{"formula": "free-standing GeO2 in the rutile structure (P42/mnm, (110) slab, thickness = 6 cation layers)", "case": "2×1, no adsorbates, 2 N_O + 1 V_O / 36 Å², dopants in cation layer 2 counted from the surface", "xc": "PBEsol on r2SCAN+rVV10 geometries", "remark": "the same calculation in r2SCAN+rVV10 missed its lab check", "segregation energy relative to the middle of the film (negative if favorable) [eV per N]": -0.228}
{"formula": "gas-phase ligand-exchange reaction CrO2Cl2 + AlH(CH3)2 → CrH(O)2Cl + Al(CH3)2Cl", "xc": "transition-state theory with Eckart tunneling on r2SCAN-D4//ωB97X-D3(BJ)", "remark": "not checked against measurements; one step's saddle wasn't found in DFT; overstated, as the saddle lies below the reactants", "log10 k at 100 °C (high-pressure limit, k in cm³ molecule⁻¹ s⁻¹)": -12.0, "log10 k at 200 °C (high-pressure limit, k in cm³ molecule⁻¹ s⁻¹)": -12.6, "log10 k at 300 °C (high-pressure limit, k in cm³ molecule⁻¹ s⁻¹)": -12.9, "log10 k at 400 °C (high-pressure limit, k in cm³ molecule⁻¹ s⁻¹)": -13.2}
{"formula": "hydroxylated hexagonal La2O3(0001), with 10.0 OH per nm²", "case": "C atom (in C6H6N; bonded to N and 2 C) of the adsorbed product of the step OH* + aniline → NHPh* + H2O, coverage 0.83 per nm²", "xc": "HSE06 ΔSCF on r2SCAN+rVV10 geometries", "remark": "its lab check passed, but had no case like this; one of several forms of this termination; the surface is metastable, as it has a lower form; the product may have lower forms; a little less sure, as it converged slowly", "C 1s core ionization energy (relative to the vacuum level of the surface with no adsorbate, calibrated using one experimental peak) [eV]": 289.46}
{"formula": "rearranged form of fluorinated wurtzite ZnO(10-10), with F", "case": "recoil ejection of ZnF from the surface, kick along the outward normal to the group ZnF as a whole with ligands that it shared with its neighbours, which has 3 Zn-F, 1 Zn-O and 1 F-Zn bonds to the surface and whose Zn lies 1.34 Å below the highest atom, 1.34 nm² cell at 0 K, one trajectory after a recoil of 6.119 eV", "xc": "r2SCAN molecular dynamics", "remark": "may be off, as the trajectory didn't conserve energy well", "ZnF2 exit angle relative to the normal as it clears the surface [deg]": 35, "in-plane centre-of-mass kinetic energy of the ZnF2 group as it comes free [eV]": 0.13, "kinetic energy of ZnF2 in its center-of-mass frame as it clears the surface [eV]": 0.73, "slab KE as the ZnF2 fragment clears the surface [eV]": 0.72, "maximum displacement magnitude among slab atoms when the ZnF2 has just cleared the surface [Å]": 0.83}
{"formula": "reaction (Cp)* → cyclo[CCHCHCHCH]* + H* on Si-terminated PtSi(011) (axes b < a < c) precovered with 15.8 Si per nm²", "case": "1.58 nm² surface supercell", "xc": "harmonic transition-state theory on rev-vdW-DF2", "remark": "this method missed its lab check on clean surfaces' barriers; the surface itself rearranges; the layer rearranges into a lower form than its reference; an adsorbed state may be short-lived; the search may have missed a lower arrangement of the layer", "log10 of the reverse rate coefficient in s⁻¹ per surface site at 300 °C, for unit coverages of the reacting species": -0.1}
{"formula": "tetragonal (P42/nmc) HfO2 with Al on 6.25% of the cation sites and Ta on 6.25% of the cation sites", "case": "clamped to the polar phase's (001) plane at -2% biaxial strain, in its own lowest orientation, one quasi-random Hf28Al2Ta2O64 cell", "xc": "DFT-PBEsol", "remark": "the same calculation in r2SCAN+rVV10 missed its lab check; the tetragonal cell is distorted, and is tetragonal only on average", "energy relative to the polar orthorhombic Pca2_1 film [meV per formula unit]": 17.0}
{"formula": "CoH(PF3)3* dissociation into CoH(PF3)2* and PF3* on Co(0001)", "xc": "r2SCAN+rVV10//rev-vdW-DF2", "remark": "this method puts whole depositions too far uphill", "reaction energy with each species adsorbed separately [eV]": 0.01}
{"formula": "the reaction CH3OH* → CH3* + OH* on Mo(110) precovered with 1.7 PhEt per nm²", "case": "1.75 nm² cell, PhEt: ethylbenzene", "xc": "harmonic transition-state theory on RPBE//rev-vdW-DF2", "remark": "the search may have missed a lower arrangement of the layer", "log10 of the reverse rate coefficient in s⁻¹ per surface site at 300 °C, for unit coverages of the reacting species": -8.0, "log₁₀ of the reaction probability per gas-surface collision at 300 °C, without blocking by the layer": -12.6}